Simulation summary

| Crystal | Space group | Method | Result |
|---|---|---|---|
| Hg5O4Br2 (130) surface | Ibam, orthorhombic | r2SCAN | surface energy 0.31 J/m² |
| Zr5GaSn3 | P63/mcm, hexagonal | r2SCAN | theoretical band gap 0.00 eV |